First-principles data

formula & symmetry & functional & remark & result \\
\hline
BaRu2O6 & P-31m, no. 162 & HSE06 hybrid DFT & without scattering by spins & lattice thermal conductivity along the a axis at 300 K from the Boltzmann transport equation with HSE06 8.70 W/m·K; κ_ph,b (300 K, HSE06 BTE) 8.70 W/m·K; κ_L along c at 300 K (HSE06, phonon BTE) 3.44 W/m·K; direction-averaged LTC in the isotopically pure limit at 300 K (phonon BTE at the HSE06 level) 7.04 W/m·K; highest principal lattice thermal conductivity at 300 K from the Peierls–Boltzmann equation with the HSE06 hybrid functional 8.70 W/m·K \\
LiCaAs & Pnma, no. 62 & HSE06 hybrid DFT & - & lattice thermal conductivity along the a axis at 300 K from the Boltzmann transport equation with HSE06 5.70 W/m·K; κ_ph,b (300 K, HSE06 BTE) 6.24 W/m·K; κ_L along c at 300 K (HSE06, phonon BTE) 4.05 W/m·K; Λ_50 at 300 K (phonon BTE, HSE06) 23.6 nm; direction-averaged LTC in the isotopically pure limit at 300 K (phonon BTE at the HSE06 level) 5.39 W/m·K; proportion of heat-carrying phonon scattering due to 4-phonon interactions at 300 K (Peierls-Boltzmann equation, HSE06 hybrid functional) 10.0 % \\